DFT results

Ta2Ba3LiO9 (No. 164), Ru replacing Ta, 1 out of 6 | r²SCAN | substitutional energy: 5.61 eV
Ni6BSi2 (No. 157), Ge replacing Si, 1 out of 6 | GGA-PBEsol | substitutional energy: 0.83 eV
H2InAsO5 (P-1), Zn substituting for In, 1 in 4 | PET-OMat-S (machine-learned potential) | substitutional energy: 2.18 eV
InNbO4 (P2/c), Li substituting for In, 1 in 8 | LDA (remark: doubtful: it includes the strain energy of another functional's geometry) | substitutional energy: 4.52 eV